Calculated properties

formula & space group & case & theory & remark & A_iso(¹⁷⁷Hf) [MHz] & axial part (A∥ − A_iso)/2 of the ¹⁷⁷Hf hyperfine tensor [MHz] \\
\hline
monoclinic HfO₂ & - & Fe in an interstitial position (Feᵢ), charge -1, spin 1/2, about C1 symmetry, nucleus: Hf with 7 O at 2.10 to 2.26 Å and 1 Fe at 2.70 Å, 2.7 Å from the atom with the most spin & PBEsol on HSE06 geometries & hardly checked against measurements for such a metal; the orbital term is left out, and may be large; the isotropic part lacks core polarization & -3.96 & -1.68 \\
ordered Hf₀.₅Zr₀.₅O₂ & Pc & Ti at the Hf position (Ti_{Hf}), polar orthorhombic phase, Hf and Zr in alternate (001) planes, charge -2, spin 1, about C1 symmetry, nucleus: Hf with 7 O at 2.06 to 2.23 Å, 3.46 Å from the atom with the most spin & r2SCAN on HSE06 geometries & hardly checked against measurements for such a metal; the isotropic part lacks core polarization & 3.88 & -0.18 \\